{"formula": "reaction Ta((CH3)3CN)(HN(CH3)2)(NH2)* → Ta((CH3)3CN)(NH2)* + HN(CH3)2* on N-terminated ε-TaN(10-11)", "xc": "rev-vdW-DF2", "remark": "the saddle is mainly another motion than the bond's breaking", "Ta-N bond length in the transition state (breaking bond) [angstrom]": 4.25, "rigid-slab imaginary frequency at the first-order saddle point, given as a positive number [cm^-1]": 74, "q_Bader(ads) at the TS [e]": 0.38, "ZPE correction to Ea,fwd [eV]": -0.07}